r2SCAN gives crystalline Ir3Au on amorphous ZrO2 with 4.5 O/nm² between them (remark: a learned potential made the glass) a workfunction of the detached gate metal of 6.202 eV and an unrelaxed work of separation of 1.907 J m-2.

r2SCAN predicts that Cr3Mg on amorphous HfO2 (remark: a learned potential made the glass) has a workfunction of the detached gate metal of 3.381 eV and an unrelaxed work of separation of 1.898 J m-2.

r2SCAN predicts that crystalline MoTiC$_{2}$ on HfO$_{2}$, with 2 interfacial O atoms per nm² (remark: a learned potential made the glass) has a workfunction of the detached gate metal of 5.383 eV and an unrelaxed work of separation of 2.993 J m-2.

r2SCAN predicts that crystalline Ni$_{3}$Ir on HfSiO$_{4}$ (remark: a learned potential made the glass) has a workfunction of the detached gate metal of 5.031 eV and an unrelaxed work of separation of 1.076 J m-2.